Computed values

Formula	System	Theory	Remark	Total electron-impact ionization cross section at 12 eV [Å²]	Total electron-impact ionization cross section at 15 eV [Å²]	Total electron-impact ionization cross section at 20 eV [Å²]	Total electron-impact ionization cross section at 30 eV [Å²]	Total electron-impact ionization cross section at 50 eV [Å²]	Total electron-impact ionization cross section at 70 eV [Å²]
gaseous YCl3(NHMe2)	name: trichloro(dimethylamine)yttrium	binary-encounter-Bethe (BEB) theory on Hartree-Fock orbitals with an ωB97M-V threshold	not checked against measurements; Hartree-Fock's electronic state may differ from DFT's	0.143	2.67	7.39	13.9	19.3	20.4
gaseous In(CF3)3	name: tris(trifluoromethyl)indium	binary-encounter-Bethe (BEB) theory on Hartree-Fock orbitals with an ωB97M-V threshold	not checked against measurements	0.109	0.513	1.51	5.62	11.3	13.9
gaseous Al(OH)3	name: trihydroxoaluminium	binary-encounter-Bethe (BEB) theory on Hartree-Fock orbitals with an ωB97M-V threshold	not checked against measurements	0.0156	0.506	1.96	4.44	6.77	7.56
gaseous SiCl(OH)3	name: chlorotrihydroxysilane	binary-encounter-Bethe (BEB) theory on Hartree-Fock orbitals with an ωB97M-V threshold	not checked against measurements	0.0415	0.683	2.63	5.98	9.15	10.1
gaseous BCl2(NHMe)	name: dichloro(methylamino)borane	binary-encounter-Bethe (BEB) theory on Hartree-Fock orbitals with an ωB97M-V threshold	not checked against measurements	0.218	1.31	4.08	8.21	11.7	12.5
gaseous SnF(OH)	name: fluoro(hydroxo)tin	binary-encounter-Bethe (BEB) theory on Hartree-Fock orbitals with an ωB97M-V threshold	not checked against measurements	0.182	0.693	1.91	3.85	5.52	6.02
gaseous tBuCOOH	name: pivalic acid	binary-encounter-Bethe (BEB) theory on Hartree-Fock orbitals with an ωB97M-V threshold	not checked against measurements	0.146	0.853	3.62	8.45	13.0	14.4
gaseous SiCl2(NH2)2	name: diaminodichlorosilane	binary-encounter-Bethe (BEB) theory on Hartree-Fock orbitals with an ωB97M-V threshold	not checked against measurements	0.207	1.54	4.52	8.94	12.7	13.5